Crystal; Symmetry; Functional; Shear modulus [GPa]; Young's modulus [GPa]
Sn7Hf5O24; Pmmm; r2SCAN+rVV10; 102; 265
Sc3HfSiO16As3; P-4m2; r2SCAN; 85; 221
Cs2TlBr5; Pnma; r2SCAN+rVV10; 6; 16
scheelite-type ReKO4; -; r2SCAN; 14; 35
AsS; Pbcn; r2SCAN+rVV10; 16; 39
Bi3InO6; R-3; r2SCAN+rVV10; 32; 85
Zr3O3N2; C2/c; r2SCAN; 59; 158
TaPa2AlN6; P21/c; r2SCAN; 120; 309
Zr15ScLiO31; P1; r2SCAN; 91; 234
Ti2NS2; R-3m; r2SCAN; 36; 88
Ra2P; I4/mmm; r2SCAN+D4; 13; 33
ordered In0.5Al0.5F2; C2/c; r2SCAN; 21; 55
LiC32O4N2H33; P1; r2SCAN+D4; 5; 14
Pt4ErLa; F-43m; PBEsol; 78; 203
HfTiGe2AsTe; P4/nmm; r2SCAN+rVV10; 53; 125
Nb2Ta3Co2Ba7O21; R-3m; r2SCAN; 73; 187
Sn3Ti4CaO12; Pmmn; r2SCAN; 46; 115
Li2Cs2SiO4; P-1; r2SCAN; 22; 57
NiLi2O3; C2/m; r2SCAN+U; 92; 224
W3NiCs2O12; R32; r2SCAN+U; 64; 164
Ga4ZnCo2Ge; P2; r2SCAN+rVV10; 73; 182
cubic Laves phase Mg2Nd; -; r2SCAN; 21; 54
LiLa2CuO2Se2; P-4m2; r2SCAN; 42; 106
MgTe; Fm-3m; r2SCAN+rVV10; 35; 86